Calculated properties

formula & symmetry & system & method & remark & result \\
\hline
EuGe2-type calcium disilicide(11-20) slab & - & t_film = 9.7 Å & GGA-PBE & - & density of states within about 0.2 eV of the Fermi level 0.263 states/eV per atom \\
PtCoSi2(010) slab & Pmc21, orthorhombic & t_film = 17.7 Å & GGA-PBE & - & density of states within about 0.2 eV of the Fermi level 0.296 states/eV per atom \\
W2GeSi3 & Amm2 & (010) surface, 4.6 Å film & GGA-PBEsol & doubtful & density of states within about 0.2 eV of the Fermi level 0.784 states/eV per atom \\
Cu2Co(0001) slab & P-3m1, trigonal & t_film = 19.0 Å & revPBE & - & density of states within about 0.2 eV of the Fermi level 0.837 states/eV per atom; spin polarisation near the Fermi level -60.54 %; largest spin moment on one atom 1.683 μB \\